LaFeSi2(001) surface (Cmcm), 8.0 Å thick layer; HSE12s; calculated energy gap: 0.0 eV
luzonite AlGa3As4 (P-43m); HSE06@PBE; calculated energy gap: 1.6 eV; vs observed: Ga0.75Al0.25As (alloy, F-43m): band gap 1.81 eV (film, 300 K, direct, reflectivity)